Calculated properties

According to HSE06, a silicon vacancy near the interface of SiO₂ with the (001) surface of relaxed Si₀.₅Ge₀.₅ (z = 3.3 Å into Si₀.₅Ge₀.₅ from interface 2, NN: 2 Ge + 2 Si, EF = Si₀.₅Ge₀.₅ VBM, against Si) (remark: one site in one model; a nearby site is lower; a lower state of another sort isn't counted; includes a wider rearrangement of the stack; not checked against measurements) has a formation energy (charge 0) of 3.32 eV.
At the LC-ωPBE-D3(BJ)/SMD//B3LYP-D4 level, the HF-mediated cleavage, with H₃PO₄, of the Si–O bond in the SiO_xN_y cluster Si(NH₂)₂(OH)–OSiH₃ in aqueous solution (with 3 extra water molecules treated explicitly, 1 mol L⁻¹ preassembled etchant, via an associative pathway) (remark: this method missed its lab check) shows a Gibbs energy of the reactant complex relative to the separated reactants (25 °C) of -9.0 kJ/mol, a Gibbs energy of the first intermediate relative to the separated reactants (adduct, 25 °C) of -51.1 kJ/mol, a Gibbs energy of the second transition state relative to the separated reactants (H transfer, 25 °C) of -49.2 kJ/mol, a Gibbs energy of the second intermediate relative to the separated reactants (adduct, 25 °C) of -84.8 kJ/mol, a Gibbs energy of the third transition state relative to the separated reactants (Si-O forms, 25 °C) of -41.5 kJ/mol and a Gibbs energy of the third intermediate relative to the separated reactants (adduct, 25 °C) of -80.7 kJ/mol.
At the LAK on r²SCAN geometries level, a Zn atom (bonded to 4 O; 2.96 Å from the defect) at interstitial H (charge -1; as H on metal; nearest metals Ga at 1.6 Å, Zn at 2.5 Å, Zn at 3.0 Å, Zn at 3.1 Å and Zn at 3.2 Å) in amorphous ternary oxide containing gallium and zinc in a mole ratio of 2 to 1 (remark: such values missed their lab check; a learned potential made the glass; usually not the lowest form at this charge) shows a quadrupole coupling C_Q of ⁶⁷Zn of 24.0 MHz.
At the LDA level, wurtzite AlN alloyed with Ca and Hf at 8.33% and 8.33% of the cation sites, respectively (uniform switching path through layered-hexagonal, (0001) film, ε_biax = -2%, one quasirandom Al₄₀Ca₄Hf₄N₄₈ cell) (remark: not checked against measurements) shows a switching barrier of 480.7 meV per formula unit, an energy of the reversed state relative to the start, with the dopants left in place of 17.4 meV per formula unit and a spontaneous polarization (half the charge switched along c) of 134.7 μC/cm².
At the r²SCAN+rVV10 level, the band of the antisymmetric C-H stretch of CH3 bonded to C (4 modes per cell) at the reacting site after the step Ru(dmbd)(CO)3 → Ru(dmbd)(CO)2* + CO* (dmbd = 2,3-dimethylbutadiene) on clean Mo(110) surface (cell area 1.1 nm²) (remark: such values missed their lab check in r2SCAN+rVV10; the product may have lower forms) shows a harmonic wavenumber of the band's lowest mode of 3050 cm-1 and a harmonic wavenumber of the band's highest mode of 3116 cm-1.
According to r²SCAN, Ni₂Si [Pnma] (Co₂Si structure with b < a < c, sheared on the (010) plane in the [001] direction, remaining stresses relaxed to zero) has a strain normal to the plane (at 1.4% shear strain) of 0.0 %, a strain normal to the plane (at 3.5% shear strain) of 0.1 %, a strain normal to the plane (at 7% shear strain) of 0.5 %, a strain normal to the plane (at 10.5% shear strain) of 1.2 %, a strain normal to the plane (at 14% shear strain) of 2.1 % and a strain normal to the plane (at 17.5% shear strain) of 3.2 %.
According to r²SCAN+rVV10, the reaction O-H* + O-SiH2(NEt2)* → (O)2SiH2* + HNEt2 (later ligand exchange; following O-H* + SiH2(NEt2)2 → O-SiH2(NEt2)* + HNEt2; the grafted Si is bonded to one O of the surface) on hydroxylated monoclinic HfO2(-111), with 2.3 terminal OH and 2.3 bridging OH per nm² (1.31 nm² cell) (remark: this method missed its lab check on barriers; other bonds change too; the path ends above the lowest product, and the step's own rise may be far lower) has an overall barrier (largest rise from any state to a later one, desorption included) of 1.29 eV.
At the TASK on r²SCAN+rVV10 geometries level, HfS2 (P-3m1) with Nb on 11.1% of the Hf sites (1.7×10²¹ cm⁻³) (bulk layered crystal, periodic array of neutral dopants, at the undoped r2SCAN+rVV10 lattice, no spin-orbit coupling) (remark: not checked against measurements; its carriers are neither clearly free nor bound) shows a calculated mean energy of the second-lowest majority-spin Nb d level in the gap (above the valence band edge) of 1.61 eV, a calculated bottom of the second-lowest majority-spin Nb d level in the gap (above the valence band edge) of 1.39 eV, a calculated top of the second-lowest majority-spin Nb d level in the gap (above the valence band edge) of 1.67 eV, a filling of the second-lowest majority-spin Nb d level in the gap of 0.0 % and a share on Nb of the second-lowest majority-spin Nb d level in the gap of 63 %.